DFT results

## LiCaAs (Pnma), (001) surface, 11.8 Å film
HISS results
valence band maximum below the vacuum level: 3.0 eV

## MoN12WZr6 (Cm)
DFT (r2SCAN) results
enthalpy of formation: -1.4 eV per atom

## beta-Si3N4 (P63/m), Nb substituting for Si, 1 in 18
DFT-PBEsol results
remark: doubtful: differences from other cells or methods may come from unequal k-meshes, smearings or other settings
largest on-site spin moment: 0.409 μ_B

## ScAsO3 (R3m), Si substituting for As, 1 in 7
DFT (r2SCAN) results
total magnetization of the cell: 1 μ_B
largest on-site spin moment: 0.291 μ_B

## SnZnSSe (P3m1), sheet, 3 layers
hybrid DFT (HSE06) results
remark: doubtful: the cells may differ in a second way, such as a distortion that only some of them made, so their differences needn't come from the stated change
electron effective mass: 0.47 m0

## S3Ti (Cmcm), 2D slab, 1L
revTPSS results
E_vac − E_CBM: 5.0 eV

## Pt5Rh4Zn(101) (P4/mmm), 5.4-Å-thick slab
BEEF-vdW results
calculated band gap: 0.0 eV

## CoMgO3(10-11) (R-3), 8.1-Å-thick slab
r2SCAN+rVV10 results
net magnetic moment μ: 0.4 μB per atom

## Hf2Si (I4/mcm), gold-for-silicon substitution (Au_Si), 1 in every 8 substituted
hybrid DFT (HSE06) results
D(E) averaged from about 0.4 eV below to about 0.4 eV above E_F: 0.454 states/eV per atom

## HfPtAl (P31m), neutral Pt vacancy (next to 6 Al and 3 Hf), 27-atom cell, from the pure elements
DFT-PBEsol results
defect formation enthalpy ΔH_f: 3.4 eV

## Mo2NbNi2Ti7 (I4mm)
DFT (r2SCAN) results
ρ_calc: 6.620 g/cc
nearest-neighbor distance averaged over all atoms: 2.659 angstrom
cell parameter a: 4.411 angstrom
lattice parameter c: 19.01 angstrom
average distance between Ti and its 14 nearest neighbours: 2.905 angstrom
average distance between Nb and its 14 nearest neighbours: 2.900 angstrom

## CrKO2(11-20) (P63/mmc), 7.6-Å-thick slab
hybrid DFT (HSE06) results
remark: not the ground state
net magnetic moment μ: 0.8 μB per atom